Calculated properties

Within HSE06 hybrid DFT, RuOCl2 (Immm) is found to have a calculated E_g of 2.09 eV.

Within HSE06 hybrid DFT, LaCoTcO6 (P312) is found to have a calculated E_g of 1.74 eV.